Compound, Case, Theory, Remark, "W 4f7/2 core-level binding energy (CLBE, Fermi-level reference, aligned to one measured peak) [eV]", W 4f7/2 CLS relative to the substrate component [eV], Initial-state part of BE(W 4f7/2) − BE(substrate W 4f7/2) [eV], Core-hole screening contribution to the W 4f7/2 BE shift relative to the substrate signal [eV]
"p(2×1)-O/W(110) (0.5 ML, threefold hollow)", "surface W atom (bonded to H, O and 10 W, and to O of the adsorbate; 1.1 Å below the adsorbate-free surface's top heavy atom) beside the adsorbed product of the step MeOH → OMe* + H* (MeOH dissociates at a bond to H), coverage = 0.88/nm2", r²SCAN ΔSCF on r²SCAN+rVV10 geometries, "its lab check passed, but had no case like this; the product may have lower forms", 31.75, 0.36, 0.48, -0.12